wurtzite-derived CdGeN2 by r²SCAN -> density 6.74 g/cm³, energy above the lowest-energy combination of other phases -7 meV/atom, energy of cohesion 3.74 eV atom⁻¹